YNaSi2O6 (P2_1/c, no. 14) / r²SCAN / mean Bader basin volume (Na) 9.3 Å³ / mean Bader basin volume (Y) 12.4 Å³ / mean Bader basin volume (Si) 2.8 Å³ / mean Bader basin volume (O) 17.6 Å³
Zr5Ir2In4 intermetallic (Pbam, no. 55) / r²SCAN / mean Bader basin volume (Zr) 16.0 Å³ / mean Bader basin volume (Ir) 25.0 Å³ / mean Bader basin volume (In) 24.5 Å³
calcium molybdenum oxide (Ca2Mo3O8) (P-1, no. 2) / r2SCAN+U / mean Bader basin volume (Ca) 12.6 Å³ / mean Bader basin volume (Mo) 11.0 Å³ / mean Bader basin volume (O) 14.5 Å³
AuTeI (P2_1/c, no. 14) / r2SCAN+rVV10 / mean Bader basin volume (Au) 23.8 Å³ / mean Bader basin volume (Te) 31.8 Å³ / mean Bader basin volume (I) 42.8 Å³